DFT results

According to r²SCAN+rVV10//rev-vdW-DF2, the reaction Ru(chd)(CO)2* → Ru(chd)(CO)* + CO* on Ru/Si-terminated CsCl-type RuSi(110) (chd: 1,3-cyclohexadiene) (remark: this method puts whole depositions too far uphill) has an energy of reaction with all species adsorbed separately of -0.45 eV.